First-principles data

With r²SCAN, we obtain for SrLaAg2Ga2 in P-3m1 (+1.2% uniaxial strain along [11-20]) a calculated energy band gap of 0.00 eV.